{"formula": "Li2H4O2BrI", "sg": "Pmm2, No. 25", "xc": "SevenNet-0+D3(BJ) (machine-learned potential)", "polycrystalline shear modulus in the Voigt-Reuss-Hill approximation [GPa]": 11.85, "modulus of elasticity (Hill average) [GPa]": 30.79, "isotropic Poisson ratio (VRH)": 0.299, "speed of sound (longitudinal, polycrystalline) [km s⁻¹]": 3.623, "transverse wave speed cT in a polycrystalline solid [km s⁻¹]": 1.939, "Debye temperature from elastic constants [K]": 270.6}
{"formula": "ordered Ga0.25Al0.75Sb", "sg": "R3m, No. 160", "xc": "LDA", "theoretical direct band gap [eV]": 0.682}
{"formula": "Ba2Sr3Pd", "sg": "Immm", "case": "-2.4% biaxial strain in the (001) plane, other dimensions held", "xc": "PET-OMAD-S (machine-learned potential)", "remark": "without LO-TO splitting", "maximum zone-center phonon frequency (no LO-TO splitting) [cm-1]": 155}
{"formula": "InAl2GaTeSe3", "sg": "Cm, No. 8", "xc": "HSE06+D3(BJ)", "theoretical E_gap [eV]": 1.5}